{"formula": "CuLiN₂Pb", "sg": "P-4m2, no. 115", "case": "at 12 GPa", "xc": "LAK", "remark": "doubtful", "DOS within ~0.2 eV of EF [states/eV per atom]": 0.076}
{"formula": "NbO₄Ta", "sg": "P2₁/c, no. 14", "xc": "PBE", "DOS within ~0.4 eV of EF [states/eV per atom]": 0.752}
{"formula": "As₂GaIn₂P", "sg": "P3m1, no. 156", "case": "+2% uniaxial strain along [0001]", "xc": "PBEsol", "unit-cell edge length a [angstrom]": 4.138, "lattice parameter c [angstrom]": 10.41, "D_calc [g/cm^3]": 5.165, "mean distance to the closest neighbouring atom [angstrom]": 2.522, "d_min(In–first shell) [angstrom]": 2.552, "maximum first-shell bond length around indium [angstrom]": 2.670}
{"formula": "CoNi₂Pt₃Si₃", "sg": "I-4m2, no. 119", "xc": "TPSS", "net magnetization [μB/atom]": 0.07}
{"formula": "HgSe", "sg": "P3₂21, no. 154", "xc": "GLLB-SC", "orientationally averaged effective hole mass (harmonic average) [m₀]": 2.998, "experiment": "HgSe (zinc blende, F-43m): hole mass = 0.78 m_e (single value)"}
{"formula": "tetragonal LaOF", "sg": "P4/nmm", "xc": "HSE06@PBE", "calculated Eg (direct) [eV]": 7.307}
{"formula": "PtS₂Se₂V", "sg": "P-3m1, no. 164", "case": "+1.6% biaxial strain in the (0001) plane, other dimensions held", "xc": "vdW-DF-cx", "DOS within ~0.4 eV of EF [states/eV per atom]": 0.488, "DOS spin polarization near EF [%]": 73.34, "largest single-site spin moment (m_max) [μB]": 1.344}
{"formula": "O₆ReW", "sg": "P4/mmm, no. 123", "case": "at 4 GPa", "xc": "r²SCAN", "DOS within ~0.2 eV of EF [states/eV per atom]": 0.159}
{"formula": "SSeTa", "case": "two-dimensional crystal, +4% biaxial strain in its plane", "xc": "r²SCAN", "remark": "doubtful", "work function [eV]": 5.91}
{"formula": "skutterudite IrSb₃", "case": "-0.8% uniaxial strain along [111]", "xc": "HSE06", "calculated Eg (direct) [eV]": 0.702}
{"formula": "GeO₈Si₂Sn", "sg": "P3, no. 143", "xc": "revTPSS", "remark": "doubtful: it includes the strain energy of another functional's geometry", "formation enthalpy [eV per atom]": -2.09}
{"formula": "Al₃N₄Y", "sg": "Cmmm, no. 65", "case": "+3% biaxial strain in the (001) plane", "xc": "PBE", "maximum first-shell bond length around aluminum [angstrom]": 2.213, "out-of-plane strain normal to (001) [%]": -1.228}